TaTi2Mo5 (I4/mmm, #139) | v2-sregTM | D(E) averaged from about 0.2 eV below to about 0.2 eV above E_F 1.103 states/eV per atom
SrPtGe3 (I4mm, #107), at a pressure of 5 GPa | DFT (PBEsol) | D(E) averaged from about 0.2 eV below to about 0.2 eV above E_F 0.309 states/eV per atom
SnHf3CGe3 (P3m1, #156) | hybrid DFT (HSE06) | D(E) averaged from about 0.2 eV below to about 0.2 eV above E_F 0.096 states/eV per atom
LaMg2Ag4 (I4/mmm, #139), same cell size and shape as SrMg2Ag4 | HSE12s (remark: doubtful) | D(E) averaged from about 0.2 eV below to about 0.2 eV above E_F 0.507 states/eV per atom